DFT results

crystal  system  functional  remark  interatomic distance between bonded Si and O atoms [Å]  silicon–fluorine bond distance to the adsorbate [Å]
α-cristobalite SiO2(101) with 4.9 Si-CH3 per nm²  surface Si atom (bonded to 3 O, and to F of the adsorbate; 2.3 Å below the adsorbate-free surface's top heavy atom) beside reacted WF6 (split into CH3F5W (with CH3 from the slab, with no bond to the surface) and F (on Si)), coverage 0.61 per nm²  r2SCAN+rVV10  other products may be lower  1.60  1.60